Computed values

crystal & symmetry & case & measured & functional & remark & result \\
\hline
Th2Sn3Bi3 & R-3m & +3% uniaxial strain along [0001], other dimensions held & - & r2SCAN meta-GGA & doubtful & density of electronic states g(E) within roughly 0.2 eV on either side of the Fermi level 0.643 states/eV per atom \\
TiH2 & I4/mmm & on the lattice of ZrH2 & - & DFT-LDA & - & density of electronic states g(E) within roughly 0.2 eV on either side of the Fermi level 0.416 states/eV per atom; ⟨v$_F$⟩ 2.389 10⁵ m/s \\
MoMn & Pm$\bar{3}$m, cubic & - & - & optB86b-vdW & - & density of electronic states g(E) within roughly 0.2 eV on either side of the Fermi level 1.488 states/eV per atom; ⟨v$_F$⟩ 3.356 10⁵ m/s \\
WCuO$_3$ & Pm$\bar{3}$m, cubic & - & - & DFT-LDA & - & density of electronic states g(E) within roughly 0.2 eV on either side of the Fermi level 0.230 states/eV per atom \\
NbVN$_2$ & P$\bar{3}$m1, trigonal & - & - & DFT (PBEsol) & - & density of electronic states g(E) within roughly 0.2 eV on either side of the Fermi level 0.441 states/eV per atom; ⟨v$_F$⟩ 2.788 10⁵ m/s \\
PdS & P6$_3$/mmc, hexagonal & - & - & DFT (PBEsol) & - & density of electronic states g(E) within roughly 0.2 eV on either side of the Fermi level 0.508 states/eV per atom; ⟨v$_F$⟩ 3.693 10⁵ m/s \\
L12 MnNi$_3$ & - & - & ordered moment 3.15 μB (for Mn, atomically ordered alloy, approximate value) & PW91 & - & density of electronic states g(E) within roughly 0.2 eV on either side of the Fermi level 1.021 states/eV per atom; spin polarisation near the Fermi level 4.96 %; maximum local spin moment 3.131 μB \\
MoFeNi & P3m1 & - & - & DFT (PBEsol) & - & density of electronic states g(E) within roughly 0.2 eV on either side of the Fermi level 1.186 states/eV per atom; ⟨v$_F$⟩ 3.061 10⁵ m/s; maximum local spin moment 2.269 μB; orientationally averaged unscreened plasma frequency 6.105 eV; intraband plasma frequency ω$_p$ (E ∥ ab) 6.907 eV; ω$_p$ ∥ c 4.049 eV \\
Bi$_2$AlFeO$_6$ & Cm & cell parameters taken from Bi$_2$RuFeO$_6$ & - & DFT (PBE) & doubtful & density of electronic states g(E) within roughly 0.2 eV on either side of the Fermi level 0.161 states/eV per atom; spin polarisation near the Fermi level -59.38 % \\
WMoP2As2 & Cm & - & - & DFT (PBE) & - & density of electronic states g(E) within roughly 0.2 eV on either side of the Fermi level 0.183 states/eV per atom \\
TaNb3As2P2 & Pmm2 & - & - & DFT (PBE) & doubtful & density of electronic states g(E) within roughly 0.2 eV on either side of the Fermi level 0.119 states/eV per atom \\
TaNbP8 & P4/mmm & - & - & DFT-LDA & - & density of electronic states g(E) within roughly 0.2 eV on either side of the Fermi level 0.346 states/eV per atom \\